Calculated properties

compound & case & method & remark & log10 of the uptake rate on Co(0001) over that on SiOCH (250 °C) & log10 of the uptake rate on Co(0001) over that on SiOCH (350 °C) \\
\hline
bare Co(0001) surface versus a methylated amorphous SiO$_2$ surface used to model SiOCH, with 2.8 Si-CH$_3$ and 1.4 OH per nm² & initial uptake of bis(ethylcyclopentadienyl)ruthenium after the inhibitor 3-hexyne (100 Pa; a layer with a one-molecule gap in each cell wherever it stays), 10 Pa precursor partial pressure & transition-state theory on optB88-vdW//r²SCAN+rVV10 (no better than guessing on published processes) & r2SCAN+rVV10 missed its lab check on sticking probabilities; first steps on ideal surfaces, not a film's selectivity; one patch of a glass that a learned potential made; the slab may have a lower form; this approach missed its lab check on selectivity; uptake on Co(0001) is rough; uptake on SiOCH may be too high & 9.6 & 7.2 \\